Computed values

With SCAN, we obtain for NbP (P-6m2) a density of states N(E) averaged over approximately EF ± 0.2 eV of 0.213 states/eV per atom and a ⟨vF⟩ of 3.499 10⁵ m/s.
Calculations on MoZr2HfC2N2 (Cm) ((001) in-plane biaxial strain of +0.75%) with revTPSS yield a density of states N(E) averaged over approximately EF ± 0.2 eV of 0.496 states/eV per atom.
Calculations on MoN (P6_3/mmc) ((0001) in-plane biaxial strain of -1.5%) with r²SCAN yield a density of states N(E) averaged over approximately EF ± 0.2 eV of 0.362 states/eV per atom.
With revTPSS, we obtain for NiPtFeMn (P4mm) ((110) in-plane biaxial strain of -1.6%) a density of states N(E) averaged over approximately EF ± 0.2 eV of 0.656 states/eV per atom, a ⟨vF⟩ of 3.959 10⁵ m/s, a spin polarization around the Fermi energy of -43.89 % and a largest local magnetic moment (spin contribution) of 3.517 μ_B.
With r²SCAN, we obtain for SnFe2PbO6 (P4/mmm) (remark: doubtful) a density of states N(E) averaged over approximately EF ± 0.2 eV of 0.324 states/eV per atom.
Calculations on TaNbN2 (P-6m2) (+2.4% uniaxial strain along [1-100]) with r²SCAN yield a density of states N(E) averaged over approximately EF ± 0.2 eV of 0.042 states/eV per atom.
With RPBE, we obtain for Ni2PdPtSi4 (Pm) (+1.5% strain along [010], no Poisson relaxation) a density of states N(E) averaged over approximately EF ± 0.2 eV of 0.289 states/eV per atom.
Calculations on FeVC (P3m1) (-0.8% uniaxial strain parallel to [0001]) with revPBE yield a density of states N(E) averaged over approximately EF ± 0.2 eV of 0.921 states/eV per atom, a ⟨vF⟩ of 2.243 10⁵ m/s, a spin polarization around the Fermi energy of 21.11 %, a largest local magnetic moment (spin contribution) of 1.297 μ_B, an energy relative to the unstrained structure of 0.637 meV/atom and a uniaxial normal stress (compression negative) of -2.231 GPa.
With PBEsol, we obtain for NbMoN2 (P-6m2) (shear strain of +3.38% between the [0001] and [11-20] directions) a density of states N(E) averaged over approximately EF ± 0.2 eV of 0.432 states/eV per atom, a ⟨vF⟩ of 4.036 10⁵ m/s, an energy relative to the unstrained structure of 3.839 meV/atom and a tangential stress of 3.836 GPa.
With PBEsol, we obtain for PdNiPt2Ge2Si2 (Pm) (shear strain of +2.25% between the [100] and [001] directions) a density of states N(E) averaged over approximately EF ± 0.2 eV of 0.294 states/eV per atom, an energy relative to the unstrained structure of 2.378 meV/atom and a tangential stress of 2.285 GPa.
Calculations on HfCrCN (P4/mmm) with PBEsol yield a density of states N(E) averaged over approximately EF ± 0.2 eV of 0.490 states/eV per atom, a ⟨vF⟩ of 3.772 10⁵ m/s, a spin polarization around the Fermi energy of 46.43 %, a GH of 167.9 GPa, a Hill Young's modulus EH of 412.2 GPa and a C11 of 510.5 GPa.
With PBE, we obtain for face-centered cubic Ni a density of states N(E) averaged over approximately EF ± 0.2 eV of 1.684 states/eV per atom, a ⟨vF⟩ of 2.782 10⁵ m/s, a spin polarization around the Fermi energy of -79.32 %, a GH of 92.82 GPa, a Hill Young's modulus EH of 240.4 GPa and a C11 of 270.9 GPa. Experimentally, it has a shear modulus of 80 GPa, a Young's modulus of 207 GPa (fcc, average) and a C11 of 246.5 GPa (cubic, single crystal, 298 K).